First-principles data

Na2Ag2Al (space group No. 71) by PET-OMAD-S (machine-learned potential) => bulk elastic modulus 33 GPa
In5P2AsSb2 (space group R3m) by PBEsol => elastic stiffness coefficient c44 21.41 GPa, ν_VRH 0.304, hardness (Vickers, empirical estimate) 3.551 GPa, longitudinal acoustic velocity (polycrystalline average) 3.944 km s⁻¹, aggregate shear-wave velocity V_S 2.092 km s⁻¹, Debye temperature derived from elastic moduli 225.3 K
AlB2-type CrB2 (space group P6/mmm), +0.75% shear strain between [1-100] and [11-20] by MACE-MPA-0 (machine-learned potential) => energy relative to the unstrained structure 0.302 meV atom⁻¹, shear stress component 1.701 GPa
CoSn (space group No. 63) by PBEsol+DMFT => max. long-lived d moment (PM state) 0.258 μB, maximum short-time (τ = 0) d-shell moment 1.393 μB, quasiparticle mass renormalisation 1.522
LaZn2GaAl (space group Imm2) by r2SCAN => D(E) averaged from about 0.2 eV below to about 0.2 eV above E_F 0.273 states/eV per atom, G_H 53.05 GPa, VRH Young's modulus 130.4 GPa, ν_VRH 0.229, longitudinal acoustic velocity (polycrystalline average) 4.934 km s⁻¹, aggregate shear-wave velocity V_S 2.925 km s⁻¹
Cd3Zn4Te7 (space group R3m) by PBEsol => average volume per atom 30.5 Å³ per atom
LaCO3F (space group No. 189) by r2SCAN => mean clamped-ion dielectric constant 3.105, n_avg (long-wavelength limit, mean over directions) 1.762, birefringence n_∥ − n_⊥ relative to the optic axis 0.123
MgSc3O (space group No. 221) by HSE06 (remark: without LO-TO splitting) => highest optical phonon frequency at Γ 408 cm^-1
ScPt6Al (space group No. 123) by r2SCAN => density ρ 16.93 g/cc, nearest-neighbor distance averaged over all atoms 2.753 Å, length of lattice vector a 3.945 Å, unit-cell edge length c 7.831 Å, mean distance between the aluminum site and the 12 closest atoms 2.757 Å
wurtzite ZnSe (space group P63mc), -4.5% biaxial strain in the (10-10) plane, other dimensions held by HSE06 => computed E_g (direct) 2.844 eV [experiment: unstrained ZnSe (wurtzite, P63mc): band gap 2.8 eV]
ordered Mg0.25Cd0.25Zn0.5Se0.25S0.75 (space group No. 8) by MACE-MPA-0+D3(BJ) (machine-learned potential) => bulk elastic modulus 65 GPa
Cr3PtN (space group No. 221) by r2SCAN+SOC (remark: not the ground state; doubtful) => D(E) averaged from about 0.2 eV below to about 0.2 eV above E_F 1.402 states/eV per atom
YRh3Ga2 (space group No. 191) by HSE06 => computed band gap 0.00 eV
Hg2ZnCd3Se6 (space group P1) by r2SCAN => average volume per atom 27.9 Å³ per atom
K2Na2MgZn3P4 (space group Fmm2) by r2SCAN => static dielectric constant κ 14.4
VFe4 (space group I4/mmm) by SCAN (remark: doubtful: it includes the strain energy of another functional's geometry) => formation energy per atom -0.13 eV per atom
Cu2CdSiSe4 (space group No. 31), +2.25% [100]/[001] shear strain by r2SCAN => computed band gap 0.79 eV
ordered Cd0.5Zn0.5GeAs2 (space group No. 82) by PET-OMat-S (machine-learned potential) (remark: without LO-TO splitting) => highest optical phonon frequency at Γ 251 cm^-1
A15 V3Ge (space group No. 223), [001] axis strained uniaxially by -1.5% by HSE06 => D(E) averaged from about 0.2 eV below to about 0.2 eV above E_F 0.794 states/eV per atom, energy relative to the unstrained structure -0.688 meV atom⁻¹, uniaxial normal stress (compression negative) -2.505 GPa
Lu4S (space group No. 166) by optB88-vdW (remark: doubtful: the cell isn't fully relaxed) => average volume per atom 25.5 Å³ per atom
ordered GaP0.5Sb0.5 (space group No. 8) by LDA => average volume per atom 23.6 Å³ per atom
IrB (space group P63/mmc) by r2SCAN => ρ(300 K) 7.6 μΩ·cm
Na3HgF6 (space group R3) by WC (remark: doubtful: the average over energy may be far from the value at the Fermi level itself, and can even change the other way) => D(E) averaged from about 0.2 eV below to about 0.2 eV above E_F 1.022 states/eV per atom
ordered Cs0.2K0.8H (space group No. 12) by PBEsol => static dielectric constant κ 9.4
CoNi2Mn (space group No. 166) by PET-OMat-S (machine-learned potential) => G_H 95.84 GPa, VRH Young's modulus 239.2 GPa, elastic stiffness coefficient c11 316.1 GPa, elastic stiffness coefficient c12 103.9 GPa, elastic stiffness coefficient c13 57.40 GPa, elastic stiffness coefficient c33 355.0 GPa
ZrTi2TaN4 (space group R3m) by HSE06 => D(E) averaged from about 0.2 eV below to about 0.2 eV above E_F 0.326 states/eV per atom
Pd3Pt5B4 (space group No. 8) by LDA (remark: doubtful: it includes the strain energy of another functional's geometry) => formation energy per atom -0.27 eV per atom
YRhPO (space group No. 129) by r2SCAN => density ρ 6.377 g/cc, nearest-neighbor distance averaged over all atoms 2.290 Å, length of lattice vector a 3.931 Å, unit-cell edge length c 8.049 Å, mean distance between the rhodium site and the 4 closest atoms 2.337 Å
ZnAlPS (space group No. 160), biaxial ε_∥ = -1%, (10-10) plane by PET-MAD-S 1.6 (machine-learned potential) => energy relative to the unstrained structure 1.733 meV atom⁻¹, average in-plane stress (tensile positive) -1.466 GPa
Na2YAgBr6 (space group No. 146) by HSE06 => CBM effective mass 0.45 m_e
Li2AlO2F (space group No. 164) by DSH => computed band gap 11.00 eV
Zr6Al2GaC3 (space group No. 12), biaxial ε_∥ = -1%, (001) plane by r2SCAN+SOC => computed band gap 0.00 eV